Calculated properties

AsP2SbZr4 (#187) / r²SCAN / lightness (L*): 74 / a* (CIELAB colour): -1 / CIE b*: 2 / CIELAB chroma C*: 2
AlBa2Sn3 (#8) / r²SCAN / lightness (L*): 73 / a* (CIELAB colour): 0.00 / CIE b*: -3 / CIELAB chroma C*: 3
Ir2ScY2 (#12) / r²SCAN / lightness (L*): 77 / a* (CIELAB colour): 0.00 / CIE b*: 4 / CIELAB chroma C*: 4
AuIn4RhSr2 (#38) / r²SCAN / lightness (L*): 76 / a* (CIELAB colour): 2 / CIE b*: -3 / CIELAB chroma C*: 4
CaGe2Pt4 (#136) / r²SCAN / lightness (L*): 81 / a* (CIELAB colour): -3 / CIE b*: 7 / CIELAB chroma C*: 7
GaPt2Se3 (#164) / r²SCAN+rVV10 / lightness (L*): 76 / a* (CIELAB colour): 2 / CIE b*: -2 / CIELAB chroma C*: 3
Cu4HfSc3 (#166) / r²SCAN / lightness (L*): 69 / a* (CIELAB colour): 2 / CIE b*: 10 / CIELAB chroma C*: 10
La2Ir3GaAl4 (P-4m2) / r²SCAN / lightness (L*): 77 / a* (CIELAB colour): 3 / CIE b*: -4 / CIELAB chroma C*: 5
Ca4Pd3 (#166) / r²SCAN / lightness (L*): 83 / a* (CIELAB colour): -3 / CIE b*: 13 / CIELAB chroma C*: 13
BaIrSn2 (Cmcm) / r²SCAN / lightness (L*): 69 / a* (CIELAB colour): 3 / CIE b*: 1 / CIELAB chroma C*: 3
La3Zn2In3 (Cmcm) / r²SCAN / lightness (L*): 79 / a* (CIELAB colour): -1 / CIE b*: 2 / CIELAB chroma C*: 2
Mn3Si (#139) / r²SCAN / lightness (L*): 78 / a* (CIELAB colour): 0.00 / CIE b*: 2 / CIELAB chroma C*: 2